First-principles data

1. isolated neutral Se–W atom pair, lowest potential curve found, separated-atom asymptote set to zero: scalar-relativistic r2SCAN (remark: not checked against measurements) interaction energy (0.35 Å apart) 8622.8 eV, interaction energy (0.4 Å apart) 5872.9 eV, interaction energy (0.45 Å apart) 4136.6 eV, interaction energy (0.5 Å apart) 2971.3 eV, interaction energy (0.6 Å apart) 1554.5 eV, interaction energy (0.7 Å apart) 859.7 eV
2. wurtzite GaN in P63mc, As on N's site next to a vacancy of Ga, charge -2, spin 1/2, about Cs symmetry, nucleus: Ga with 4 N at 1.87 to 1.97 Å, 3.38 Å from the atom with the most spin, mean of 2 alike: r2SCAN on HSE06 geometries quadrupole coupling eQVzz/h of ⁶⁹Ga -24.5 MHz, net spin on the atom (in its Voronoi cell) -0.002 electrons
3. bare Cu(111), etch step CCl4(g) → CCl3 (on 3 Cu) + Cl (on 3 Cu), where the CCl3 is held only through its Cl, with no bond from its C to the surface (CCl4 breaking its C-Cl bond), 0.88 nm² cell: r2SCAN+rVV10 (remark: not checked against measurements) adsorption energy before reaction (negative if bound) -0.56 eV
4. CoSi2(111) (bare, Si-Co-Si termination), surface Co atom (bonded to 7 Si, and to O of the adsorbate; 0.7 Å below the adsorbate-free surface's top heavy atom) beside intact adsorbed HCHO, at a coverage of 0.91/nm²: PBEsol ΔSCF on r2SCAN+rVV10 geometries (remark: its lab check passed, but had no case like this; its calibration, in a metal, may not carry over) core-level Co 2p3/2 binding energy (from the Fermi level, calibrated to one measured line) 778.22 eV
5. gaseous BMe3(NCMe)⁺, doublet, cation of: (acetonitrile)trimethylboron: ωB97X-D3(BJ) zero-point energy 4.378 eV
6. elementary step H2* → 2 H* on HfN(100) with mixed Hf/N termination: rev-vdW-DF2 (remark: the program warned about an electronic state) H-H distance in the transition state (breaking bond) 1.17 Å, magnitude of the transition state's imaginary frequency (rigid slab) 1050 cm-1, net Bader charge on the adsorbate in the transition state -0.60 e, zero-point correction to the forward barrier -0.09 eV
7. hexagonal La2O3 in P-3m1, no. 164, oxygen divacancy (V_O–V_O), charge -3, spin 3/2, on the O site with 4 La at a mean 2.39 Å and the O site with 4 La at a mean 2.39 Å, about C2h symmetry, nucleus: O with 4 La at 2.31 to 2.42 Å, 2.4 Å from the atom with the most spin, mean of 4 alike: HSE06 (remark: the ground state is unsure) principal ¹⁷O hyperfine value (smallest in size) 0.91 MHz, principal ¹⁷O hyperfine value (middle in size) -1.32 MHz, principal ¹⁷O hyperfine value (largest in size) -3.27 MHz, core-polarization part of the isotropic ¹⁷O hyperfine coupling 1.35 MHz
8. a-In–Ga–Zn–O with cation ratio In:Ga:Zn = 5:1:6, O atom (bonded to 3 In and 1 Zn at 1.99 to 2.28 Å), quenched, defect-free, sample ID 1: r2SCAN with semicore states (remark: such values missed their lab check; a learned potential made the glass) quadrupole coupling C_Q of ¹⁷O 2.53 MHz
9. Ir adatom on bare TiN(100): RPBE (remark: the same calculation in r2SCAN+rVV10 missed its lab check on metal adatoms; the program warned about an electronic state) adsorption energy from the free atom (negative if bound) -3.895 eV
10. gas-phase reaction AuMe3(PEt3) → AuMe3 + PEt3: CCSD(T)//PBE0-D3(BJ) bond dissociation enthalpy at 298 K 182.0 kJ/mol
11. monoclinic HfO2, silicon-for-hafnium substitution paired with the oxygen vacancy (Si_Hf–V_O), charge +1, spin 1/2, on the O site with 3 Hf at a mean 2.08 Å, about C1 symmetry, nucleus: O with 1 Si at 1.72 Å and 3 Hf at 2.23 to 2.58 Å, 3.86 Å from the atom with the most spin: DD-PBE0 on HSE06 geometries (remark: this charge is never the stable one) isotropic ¹⁷O hyperfine coupling a -21.0 MHz, axial ¹⁷O hyperfine coupling b (A∥ = a + 2b) -4.33 MHz, quadrupole coupling eQVzz/h of ¹⁷O -4.00 MHz, net spin on the atom (in its Voronoi cell) 0.072 electrons
12. reaction Ti(CH3CH(CH3)O)* + H* → Ti* + CH3CH(CH3)OH* on Al-terminated Al3Ti(110): rev-vdW-DF2 (remark: this method missed its lab check; only an estimate, as no saddle converged) activation barrier from the separately adsorbed reactants 2.20 eV